Simulation summary

InGaAs2, recoiling Ga atom, CuAu-ordered zinc blende structure, bonded to 4 As, 144-atom cell at 0 K, kicked along [-0.75 1 0.93], 65° from pointing at a bonded neighbour, on a line that passes 2.0 Å from the In atom 3.6 Å ahead, one trajectory after a recoil of 8.29 eV by r2SCAN molecular dynamics -> potential energy relative to the perfect crystal at 653.15 fs 5.82 eV
titanium disilicide (Fddd), free-standing 0.87 nm thick (111) film, with a the shortest axis and c the longest, 14 atomic layers, both faces Si-terminated and cut 0.28 Å above the next Si layer, with 4.4 H atoms/nm² adsorbed in an ordered layer on the top face by r²SCAN -> adsorption height of H relative to the highest film atom 0.31 Å, closest contact distance from adsorbed hydrogen to any silicon atom 1.53 Å
low quartz (silicon(IV) oxide), Zr substitutional on Si paired with Na in an interstitial position, charge 0, spin 1/2, about C1 symmetry, nucleus: Zr with 4 O at 1.97 to 2.06 Å, part of the defect and with the most spin by r2SCAN on HSE06 geometries (remark: hardly checked against measurements for such a metal; this charge is never the stable one; much of the isotropic part may be the PAW potential's error; the isotropic part is numerically unsure by about 3 MHz; the orbital term is left out, and may be large; the isotropic part lacks core polarization; in a test radical the isotropic part was over 25% off the all-electron value) -> a_iso(⁹¹Zr) -200 MHz
boron nitride (F-43m), Be substitutional on B paired with a C substitutional on B, in its lowest form at each charge by HSE06 (remark: the pair may not be bound; a charge isn't stable at this strain; not checked against measurements) -> thermodynamic transition level ε(0/-2) relative to the valence band maximum at a hydrostatic volumetric strain of -1.5% 5.852 eV, thermodynamic transition level 0/-2 above the valence band edge for -2% biaxial strain on (001), in the most stable defect orientation 5.798 eV, thermodynamic transition level 0/-2 above the valence band edge for +2% biaxial strain on (001), in the most stable defect orientation 5.310 eV
amorphous In-Ga-Zn oxide (In:Ga:Zn = 1:1:2), Zn atom (neighbours O at 1.86, 1.98 and 2.02 Å; H at 1.63 Å; nearest metal Ga at 2.90 Å; 1.63 Å from the defect) at interstitial H (charge -1; as H on metal; nearest metals Zn at 1.6 Å, In at 1.9 Å, Ga at 2.5 Å, Ga at 3.0 Å and Ga at 3.4 Å) by r²SCAN (remark: such values missed their lab check; a learned potential made the glass; usually not the lowest form at this charge; includes a lasting rearrangement of the glass; the sign means little, as η is near 1) -> nuclear quadrupole coupling constant C_Q of ⁶⁷Zn 18.0 MHz, asymmetry parameter η of the electric field gradient tensor 0.90
gaseous SiI4 by ωB97X-D3(BJ) -> molecular dipole moment 0.00 D
reaction PtCl2(CO)2* → PtCl2(CO)* + CO* on Si-terminated PtSi(011) (axes b < a < c) precovered with 3.8 N(CH3)2 per nm², 1.58 nm² cell by harmonic transition-state theory on RPBE//rev-vdW-DF2 (remark: any barrier to entering the layer is left out; DFT didn't follow the whole path; may be too fast, as any rise to the separated fragments isn't counted) -> log10 of the reactive sticking coefficient at 300 °C, neglecting site blocking by the layer -20.7
interstitial N at the coincidence interface of tetragonal MoSi2(110) with β-Si3N4(0001), one solute atom per 0.53 nm², matched at 3:1 surface cells, rotated by 29.9°, Si3N4 strained by 3.1% and 2.8% by GGA-PBEsol (remark: the same calculation in r2SCAN missed its lab check; an idealized interface, with no sites tried inside the Si3N4; the fracture surfaces are metastable; holds only for this coverage, as the guest rebuilds the face; includes a transfer of charge that parted faces wouldn't have) -> change in Griffith work of interfacial separation per solute atom (Rice-Wang, negative if embrittling), solute on the Si3N4 fracture surface 1.75 eV